| compound | system | method | remark | result |
|---|---|---|---|---|
| Cu3Au(111) deposited on BaF2(110) | - | r²SCAN+rVV10 | this method failed a lab check: a work of adhesion's change between two substrates | work of separation 0.45 J/m²; work of adhesion (at most twice the metal's surface energy) 0.45 J/m²; contact angle 136 degrees |
| Cd3Ir on amorphous Al2O3 | - | r2SCAN meta-GGA | a learned potential made the glass | work function of the parted electrode 3.838 eV; unrelaxed work of separation 0.678 J/m² |
| NiAl(110)/NdNbO4(010) junction | - | r²SCAN+rVV10 | this method failed a lab check: work of separation | work of separation 0.84 J/m² |
| CuScO2(11-20) covered by SrTiO3(100) | - | r²SCAN+rVV10 with HSE06 band edges | - | valence offset (film less substrate) -1.36 eV; conduction offset (film less substrate) -1.67 eV |
| CdZnTe2(100) [zincblende (110)] covered by InAs(110), lattice match 2 | - | r²SCAN+rVV10 | not checked against measurements | valence offset (film less substrate) -0.05 eV; conduction offset (film less substrate) -1.14 eV |
| crystalline WZn gate on a-Al2O3, with 2 interfacial O atoms per nm² | - | r2SCAN meta-GGA | a learned potential made the glass; this method failed its lab check | effective work function 4.580 eV |
| Si0.1875Ge0.8125/Si0.34375Ge0.65625 on Si0.25Ge0.75(001) | - | HSE06 + spin-orbit coupling | - | electron barrier from the first layer into the second -0.168 eV; hole barrier from the first layer into the second 0.121 eV; calculated first layer's gap 0.932 eV; calculated second layer's gap 0.886 eV |
| a-Ti0.8B0.2O1.63N0.18–1L WS2 interface | - | r²SCAN with hybrid band edges | a learned potential made the glass; this method failed its lab check | electron barrier 0.033 eV; hole barrier 2.101 eV |
| BaGeF6(11-20)/AlGaAs2(100) [zincblende (110)] junction | - | r²SCAN+rVV10 | - | work of separation 0.22 J/m²; shortest distance across 1.91 Å; interface dipole -0.85 eV |
| amorphous Al0.7Si0.3O0.37N0.86 on 4H-SiC | - | dielectric-dependent PBE0 | a learned potential made the glass | calculated insulator gap 4.807 eV |
| Ti(0001) deposited on Sc2O3(110) | - | r²SCAN+rVV10 | this method failed a lab check: a work of adhesion's change between two substrates | work of separation 2.07 J/m²; work of adhesion (at most twice the metal's surface energy) 2.07 J/m²; contact angle 98 degrees |
| P63/mmc BN(0001) on Fm-3m CeO2(111) | - | r²SCAN+rVV10 with HSE06 band edges | - | valence offset (film less substrate) 1.29 eV; conduction offset (film less substrate) 3.33 eV |
| crystalline W gate on a-HfO2, with 7 interfacial O atoms per nm² | - | r2SCAN meta-GGA | a learned potential made the glass | work function of the parted electrode 5.602 eV; unrelaxed work of separation 2.536 J/m² |
| Ni3Si(110)/cubic HfO2(110) junction | - | r²SCAN+rVV10 | this method failed a lab check: work of separation | work of separation 2.84 J/m² |
| HoTe(100)/SiO2(001) (P41212) | - | r²SCAN+rVV10 with HSE06 band edges | this method failed a lab check: a barrier's change between two metals on one substrate; 4f levels left out | electron barrier 2.51 eV; hole barrier 5.05 eV |
| ThTe(100)/MgRh2O4(100) junction | - | r²SCAN+rVV10 | this method failed a lab check: work of separation | work of separation 8.06 J/m² |
| interfacial carbon impurity on silicon lattice sites, Y3Si5(0001) on Si(111) | 1.3×10¹⁴ cm⁻² | HSE06 hybrid DFT | another sort of site lies lower; an idealized interface; the same calculation in r2SCAN failed its lab check | segregation energy (from the interior of Si) -0.06 eV; segregation energy (from the interior of Y3Si5) -0.79 eV; partition energy (inside Y3Si5 less inside Si) 0.72 eV; shift of the electron barrier (doped less clean) 0.03 eV |
| CaAu5–6H-SiC(0001) interface | - | r2SCAN meta-GGA | - | interface energy 1.52 J/m² |
| Os–N-terminated diamond(001) interface | - | r2SCAN meta-GGA | - | interface energy 4.52 J/m² |
| NiTe2(0001)/TiO2(101) (I41/amd) junction | - | r²SCAN+rVV10 | - | shortest distance across 3.02 Å; interface dipole -0.51 eV |
| W3Si on amorphous ZrO2 | - | r2SCAN meta-GGA | a learned potential made the glass; this method failed a lab check: effective work function on HfO₂ | effective work function 4.122 eV |
| ThRh3(110)/HgCdO2(11-1) junction | - | r²SCAN+rVV10 | - | shortest distance across 2.11 Å; interface dipole -0.97 eV |
| TiSi2(001) (Fddd)/HfS2(0001) junction | - | r²SCAN+rVV10 | this method failed a lab check: work of separation | work of separation 0.79 J/m² |
| Hg0.3125Cd0.6875S/CdS heterojunction, pseudomorphic on CdS(001) | - | HSE06 + spin-orbit coupling | - | electron barrier from the first layer into the second 0.397 eV; hole barrier from the first layer into the second 0.237 eV; calculated first layer's gap 1.476 eV; calculated second layer's gap 2.109 eV |
| K2SO4(001)/CaGeN2(100) junction | - | r²SCAN+rVV10 | - | work of separation 0.82 J/m²; shortest distance across 2.40 Å; interface dipole -2.60 eV |
| crystalline Mo3Hf gate on a-HfO2, with 2 interfacial O atoms per nm² | - | r2SCAN meta-GGA | a learned potential made the glass | work function of the parted electrode 4.581 eV; unrelaxed work of separation 2.850 J/m² |
| NbPd3–6H-SiC(000-1) interface | - | r2SCAN meta-GGA | - | interface energy 1.38 J/m² |
| RuP2(010)/hexagonal GaN(11-20) junction | - | r²SCAN+rVV10 | - | work of separation 2.08 J/m²; shortest distance across 1.65 Å; interface dipole 0.45 eV |
| a-Y0.9Nb0.1O1.6–1L WSe2 interface | - | r²SCAN with hybrid band edges | a learned potential made the glass; this method failed its lab check | electron barrier 2.531 eV; hole barrier 1.403 eV |
| Ge/AlAs0.8125P0.125Sb0.0625 heterojunction, pseudomorphic on Ge(110) | - | HSE06 + spin-orbit coupling | - | hole barrier from the first layer into the second 1.135 eV; calculated first layer's gap 0.716 eV; calculated second layer's gap 1.792 eV |
| monolayer GaS on Cr(110) | - | r²SCAN+rVV10 with HSE06 band edges | this method failed a lab check: a barrier's change between two contacts, against spectra | electron barrier 0.876 eV; hole barrier 2.398 eV |
| cubic CdS(111)A/WS2(0001) junction | - | r²SCAN+rVV10 | - | work of separation 0.35 J/m²; shortest distance across 3.19 Å; interface dipole 0.30 eV |